DFT (r2SCAN) gives NbC on In2AsP(001) an interface energy per unit area of 0.74 J/m².
r2SCAN+rVV10 gives LaAlO3 (10-14) (R-3c) covered by PrMg (110) (Pm-3m) (remark: this method failed a lab check: work of separation) a work of separation (WoS) of 2.40 J/m².
r2SCAN+rVV10 gives RbLuSe2 (10-14) (R-3m) covered by TiAl3 (112) (I4/mmm) (remark: this method failed a lab check: work of separation) a work of separation (WoS) of 0.67 J/m².
r2SCAN with HSE06 band edges predicts that ErAs on AlP(001) (remark: this method failed a lab check: a barrier's change between two contacts on one III–V crystal; this method failed a lab check: a barrier's change between two nitrides or other such compounds on Si or Ge; 4f levels left out) has an electron barrier height of 0.49 eV and a hole barrier height of 1.77 eV.
r2SCAN+rVV10 with HSE06 band edges gives the As2Te3 (100) (C2/m)/GeF2 (100) (P2_12_12_1) heterojunction a ΔEv (As2Te3 relative to GeF2) of 2.03 eV and a ΔEc (As2Te3 relative to GeF2) of -2.44 eV.
r2SCAN+rVV10 with HSE06 band edges gives Rh (111) on top of B2O3 (01−11) an electron barrier height of 4.09 eV.
r2SCAN+rVV10 gives Ba2PdF6 (100) (Cmce) covered by VRh3 (100) (Pm-3m) a smallest cross-interface atomic separation of 1.89 angstrom and an interface dipole of 0.29 eV.
DFT (r2SCAN) gives Zr2Co on top of α-Ga2O3 (0001) an interface energy per unit area of -3.80 J/m².
r2SCAN+rVV10 with HSE06 band edges predicts that Mo2N (101) (I4_1/amd)/Mg2Ge (110) (Fm-3m) (remark: this method failed a lab check: a barrier's change between two metals on one substrate) has an electron barrier height of 0.34 eV and a hole barrier height of 0.08 eV.
r2SCAN+rVV10 gives Bi2TeO6 (010) (Cmce) covered by CuMnAs (001) (P4/nmm) a smallest cross-interface atomic separation of 2.00 angstrom and an interface dipole of -1.05 eV.
DFT (r2SCAN) gives a GaP channel with an amorphous SiN0.8O0.8 dielectric (remark: a learned potential made the glass; this method failed its lab check) a gate insulator density ρ_ins of 2.489 g/cc and an ε∞ of the gate dielectric of 2.884.
r2SCAN with HSE06 band edges gives Ti5Si3 on top of Si (111), with Al segregated at the interface (remark: this method failed its lab check) an electron barrier height of 0.38 eV and a hole barrier height of 0.74 eV.
r2SCAN+rVV10 predicts that PbSe (100) (Fm-3m) covered by SrO2 (001) (I4/mmm) has a work of separation (WoS) of 0.42 J/m², a smallest cross-interface atomic separation of 2.81 angstrom and an interface dipole of -0.27 eV.
r2SCAN+rVV10 predicts that Pd3P2S8 (0001) (P-3m1) covered by Ag (111) (Fm-3m) has a smallest cross-interface atomic separation of 2.52 angstrom and an interface dipole of -0.49 eV.
r2SCAN+rVV10 with HSE06 band edges predicts that F-43m ZnTe(110) on Pm-3m CsCl(110) has a ΔEv (ZnTe relative to CsCl) of 1.41 eV and a ΔEc (ZnTe relative to CsCl) of -3.14 eV.
dielectric-dependent PBE0 gives a GaN channel with an amorphous Nd0.6Sc0.4O1.09N0.27 dielectric (remark: a learned potential made the glass; 4f levels left out) a calculated Eg,ins of 3.653 eV.
r2SCAN+rVV10 predicts that P6/mmm ScB2(10-11) on R32 Ni3S2(10-11) has a work of separation (WoS) of 2.43 J/m², a smallest cross-interface atomic separation of 1.93 angstrom and a V_CPD of -0.92 eV.
r2SCAN+rVV10 predicts that Ag (001) on top of NaF (110) (remark: this method failed a lab check: a work of adhesion's change between two substrates) has an interfacial cleavage energy of 0.49 J/m², a work of adhesion (lesser of the work of separation and twice the metal surface energy) of 0.49 J/m² and a contact angle of 129 degrees.
DFT (r2SCAN) gives substitutional Zr on the Ti site at the C54-TiSi2(311)/Si(111) interface (2D concentration of 0.43×10¹⁴ atoms per cm²) (remark: the contact is strongly strained; an idealized interface; this method failed its lab check) a ΔE_seg from C54-TiSi2 of -0.23 eV.
DFT (r2SCAN) predicts that Zr6FeAl2 on top of 3C-SiC (001) has an interface energy per unit area of 1.58 J/m².
r2SCAN+rVV10 with dielectric-dependent hybrid r2SCAN band edges gives the AlInP2 (100) (P-4m2) [zincblende (110)]/SiGe (110) (F-43m) heterojunction (remark: not checked against measurements) a ΔEv (AlInP2 relative to SiGe) of -1.13 eV and a ΔEc (AlInP2 relative to SiGe) of 0.23 eV.
r2SCAN+rVV10 predicts that MgGeAs2 (110) (I-42d) covered by CuInSe2 (110) (I-42d) has an interfacial separation energy per unit area of 1.33 J/m², a min. cross-interface atomic distance of 2.35 angstrom and an interface dipole of 0.13 eV.
r2SCAN+rVV10 predicts that GeTe (11-20) (R3m) covered by Ni (110) (Fm-3m) has a smallest cross-interface atomic separation of 2.24 angstrom and an interface dipole of -0.13 eV.
r2SCAN+rVV10 gives the RhTe2/1L ZrSe3 contact a Wad (unrelaxed) of 0.300 J/m², an interface distance d of 3.505 angstrom, a WF of the contact of 5.186 eV and a change in vacuum level upon adsorption of the 2D material of -0.109 eV.